- Fe3Co3Si2 in R3m, -1.5% biaxial strain in the (0001) plane: LDA largest atomic spin magnetic moment 2.835 μB
- CoLi₈O₆ in P6₃cm, No. 185: PBEsol largest atomic spin magnetic moment 2.993 μB